Simulation summary

DFT-r2SCAN run on LiCu₃ (I4/mmm), (112) face finished: *H₂O adsorption energy ΔE from r2SCAN = -0.63 eV, *NH₃ adsorption energy ΔE from r2SCAN = -0.68 eV, E_ads(H₂O) − E_ads(NH₃) (r2SCAN) = 0.047 eV
DFT-r2SCAN run on zincblende boron monophosphide, (110) face finished: electron affinity χ from a semilocal functional = 4.27 eV, semi-local DFT ionization potential (IP) = 5.68 eV
DFT-r2SCAN run on Na₂CN₂ (sodium carbodiimide) (C2/m), (010) face finished: surface formation energy = 0.35 J m-2
DFT-r2SCAN run on Zn₂TiO₄ (dizinc titanate) (Pnma) finished: net spin moment = 0.00 μ_B/atom
r²SCAN+rVV10 run on BiAlSe3 (Cmc21) finished: Eb (hydrogenic acceptor) = 74.6 meV, acceptor Bohr radius = 6.5 Å, hydrogenic donor binding energy = 77.2 meV, effective donor Bohr radius aD = 5.7 Å, static relative permittivity εr screening a point charge = 15.3
an optimally tuned hybrid with spin-orbit coupling run on BaTe₂F₁₀ (C2/c) finished: calculated VBM–CBM gap = 8.83 eV
r²SCANh run on Be₈Ge₈SbAs₃P₁₂ (C2) finished: formation energy per atom = -0.29 eV atom⁻¹
RPBE run on Ca₂PdGa₃ (Cm), (201̄) face finished: RPBE adsorption energy of N = -0.32 eV
DFT-r2SCAN run on Fe₅Ir₄ (I4/mmm) finished: formation energy per atom = -0.05 eV atom⁻¹
DFT-r2SCAN run on Cu₇Zn₄Ge (P1̄) finished: crystallographic density Dx = 8.67 g/cm^3, formation energy with respect to competing phases = 39 meV atom⁻¹, cohesive energy (E_coh) = 3.13 eV atom⁻¹, D(EF) = 0.24 per eV per atom
r²SCAN+rVV10 run on MgGa₂Te₄ (I4̄), (211) face finished: surface formation energy = 0.52 J m-2
DFT-r2SCAN run on LiPbI3 (P-3) finished: formation energy per atom = -0.99 eV atom⁻¹
r²SCAN+rVV10 run on BaPd3S4 (Pm-3n) finished: crystallographic density Dx = 6.09 g/cm^3, formation energy with respect to competing phases = 118 meV atom⁻¹, cohesive energy (E_coh) = 4.32 eV atom⁻¹, D(EF) = 0.14 per eV per atom
DFT-r2SCAN run on β-indium(II) selenide finished: modulus of rigidity (G) = 11 GPa, Young's modulus E = 29 GPa
DFT-r2SCAN run on Sr₃Ru₂O₇ (SRO327) (Cmc2₁) (remark: the magnetic order is undecided) finished: largest atomic magnetic moment = 1.12 Bohr magnetons, saturation magnetic polarisation Js = 0.30 T, Fermi-level spin polarization magnitude = 100 %, E(lowest non-FM order) − E(FM) = 0.0 meV per magnetic atom
r²SCAN+rVV10 run on GdRhTe (Pnma), (211) surface finished: WF = 3.71 eV